Computed values

## amorphous SiO2 surface with 4.1 OH groups per nm², band of the O-H stretch of OH bonded to Si (2 modes per cell) at the reacting site before the step O-H* + SiMe3(NC4H8) → O-SiMe2(NC4H8)* + CH4, cell area 1.5 nm²
r2SCAN+rVV10 results
remark: not checked against measurements; one small patch, and a learned potential made the glass
infrared intensity (per cell, field normal to the surface): 110 km/mol

## clean Si(001)-(2×1) surface, band of the twist of GeH2 bonded to two Ge (one mode per cell) at the reacting site after the step Ge2H6(g) → Ge2H5* + H* (at the two atoms of one dimer (bare Si and bare Ge)), cell area 2.4 nm²
r2SCAN+rVV10 results
remark: not checked against measurements; the product may have lower forms
infrared intensity (per cell, field normal to the surface): 0.3 km/mol